Mg5S3Te2 (Immm) by HSE06 -> calculated bandgap 0.97 eV
N$_2$OSnTi$_4$ (P$\bar{6}$m2, No. 187), neutral Ti monovacancy (VTi) (3-fold site), pure-element reservoirs, 32-atom supercell by SevenNet-0 (machine-learned potential) -> defect formation energy 2.36 eV
LiBi3O4At2 (Amm2), (110) surface, 7.9 Å film by HSE06 -> calculated lowest direct bandgap 1.801 eV
Cu$_2$Te$_3$Zr (C2/m, No. 12) by r²SCAN+SOC -> N(E) within ~0.4 eV of E$_F$ 0.093 states/eV per atom
(1 1 0) AuInSn surface (F$\bar{4}$3m, No. 216), 7.0 Å thick by PBEsol -> N(E) within ~0.2 eV of E$_F$ 0.607 states/eV per atom
C$_3$Si$_2$Ti (Imm2, No. 44) by PBEsol -> lowest optical phonon frequency at Γ (imaginary shown as negative) 210.7 cm^-1
Cs2Tl3Br5 (C2/m) by HSE06 -> mean nearest-neighbour (NN) distance of bromine for a coordination number of 2 3.292 angstrom
TiW$_{2}$MoAl$_{12}$ (Pmm2), neutral aluminum vacancy (site 7 of 8), 32-atom cell by HSEsol+SOC -> N(E) within ~0.4 eV of E$_F$ 0.173 states/eV per atom
CaF$_5$Ti (C2/c, No. 15), Ti-site Pb (PbTi), 16.7% Pb doping by HSE06 (remark: doubtful) -> calculated maximum bandgap in the neighbourhood of the Fermi energy 1.952 eV
Al$_2$LaY$_4$, (11-20) film, ~8 Å thick, indexed on the ordered crystal's axes, outermost Al replaced by Cd by LDA -> work function 3.52 eV
(1 0 0) CuO$_6$Ta$_2$ surface (Imm2, No. 44), 11.3 Å thick by SevenNet-l3i5+D3(BJ) (machine-learned potential) -> surface energy 1.09 J m-2
NiRh7Pd2 (C2) by HSEsol (remark: doubtful: the cells may be in different spin or electronic states, so their differences needn't come from the stated change) -> mixing energy relative to Rh$_4$Pd and Ni$_4$Pd in the Immm structure -27.93 meV per atom
AlPd$_9$Ti$_2$ (P4/mmm, No. 123), Al-site Zn (ZnAl), 1 out of 4 by r²SCAN+SOC -> N(E) within ~0.4 eV of E$_F$ 0.465 states/eV per atom
Bi$_3$Ga$_4$P (P$\bar{4}$3m, No. 215) by PBEsol -> volume 28.4 A^3/atom
Ti3GaC (Cmcm) by HSE06 -> volume 13.9 A^3/atom
CaLa$_3$Te$_4$ (Cmmm, No. 65), neutral Ca on the La site (CaLa) (site 1 of 2), pure-element reservoirs, 32-atom supercell by HSE06 (remark: doubtful: it includes the strain energy of another functional's geometry) -> defect formation energy -0.08 eV
CoITe (C2/m, No. 12), sheet, 2L by rVV10 -> cleavage energy 0.40 J m-2
La$_3$O$_6$Sc (R$\bar{3}$, No. 148) by PBEsol -> formation energy from the elements -3.52 eV per atom
TaW3S7Se (Pm) by BEEF-vdW -> N(E) within ~0.4 eV of E$_F$ 0.273 states/eV per atom
GeNiTi half-Heusler by HSE06 -> calculated lowest direct bandgap 1.855 eV
ordered CrS$_{1.5}$Se$_{0.5}$ (P3m1, No. 156) by HSE06 -> calculated maximum bandgap in the neighbourhood of the Fermi energy 0.628 eV, calculated energy separation between the highest filled and lowest empty states 0.628 eV
F$_6$K$_2$NaZn (I4/m, No. 87), K-site Sr (SrK), 1 out of 6 by r²SCAN -> ΔE$_{sub}$ -6.24 eV
C$_3$GeSi (R$\bar{3}$m, No. 166), Si-site Al (AlSi), 1 out of 8 by MS-B86bl (remark: doubtful: it includes the strain energy of another functional's geometry) -> ΔE$_{sub}$ 0.85 eV
F$_2$O$_9$Pb$_2$Ti$_4$ (C2/m, No. 12), neutral Pb self-interstitial (Pb$_{i}$), pure-element reservoirs, 34-atom supercell by r²SCAN -> defect formation energy 5.24 eV